Within LDA, the (10-10) face of magnesium platinum silicide Mg2PtSi (space group P63/mmc, #194) (3.7 Å thick film) is found to have an E_surf of 1.45 J m-2.